Simulation summary

Calculations on the Al(C2H5)2–Br bond-breaking step Al(C2H5)2Br* → Al(C2H5)2* + Br* on Al-terminated D023-ZrAl3(110) with rev-vdW-DF2 (remark: a reactant or product has no intact minimum) yield a transition-state Al–Br bond length for the bond being broken of 3.02 angstrom, a transition-state imaginary-mode wavenumber with immobile slab atoms, sign dropped of 34 cm^-1, a net adsorbate charge at the transition state from Bader analysis of -1.15 e and a ZPE correction to E_a,fwd of 0.00 eV.